Computed values

an O vacancy near the interface of amorphous SiO2 on β-Ga2O3(010), 5.8 Å into the amorphous SiO2 from interface 1, at a site bonded to 2 Si by HISS (remark: one site in one model; a metastable level in HSE06; includes a wider rearrangement of the stack; not converged with the cell's size; the same calculation in HSE06 missed its lab check) => E(+2/+1) − E<sub>V</sub>(β-Ga<sub>2</sub>O<sub>3</sub>) 3.65 eV
C on O's site near the interface of amorphous Al2O3 on β-Ga2O3(-201), 0.8 Å into β-Ga<sub>2</sub>O<sub>3</sub> from interface 1 by HSE06 (remark: one site in one model; a metastable level; includes a wider rearrangement of the stack; this method missed its lab check) => E(+5/+4) − E<sub>V</sub>(β-Ga<sub>2</sub>O<sub>3</sub>) 1.66 eV, E(+3/+2) − E<sub>V</sub>(β-Ga<sub>2</sub>O<sub>3</sub>) 2.84 eV, E(+2/+1) − E<sub>V</sub>(β-Ga<sub>2</sub>O<sub>3</sub>) 2.75 eV